formula, symmetry, case, functional, result
Y2NiAu, Amm2, -, r²SCAN, volumetric mass density 8.15 g cm⁻³; decomposition energy (negative if stable) 26 meV atom⁻¹; cohesive energy (E_coh) 4.72 eV per atom; D(EF) 0.59 per eV per atom
MgNiBr6, Pnn2, -, HSE06, theoretical band-gap energy 1.18 eV
Y2Ni2Hg, Cmmm, -, r²SCAN, enthalpy of formation -0.49 eV per atom
Cs6Tl2Pb3Sn4, P1, ISPIN = 1, r²SCAN, volumetric mass density 4.97 g cm⁻³; cohesive energy (E_coh) 2.31 eV per atom
L21 Pd2HfAl, -, -, r²SCAN, bulk modulus 169 GPa
LaSmSb, I4/mmm, -, r²SCAN, enthalpy of formation -1.05 eV per atom
Mn5Fe4Al3, C2/m, -, r²SCAN, maximum atomic magnetic moment μ_max 3.53 Bohr magnetons; Js 2.01 T; abs(P(EF)) 18 %
ordered FeGa0.5Al0.5, Fm-3m, -, GGA-PBEsol, net magnetic moment μ 0.33 Bohr magnetons per atom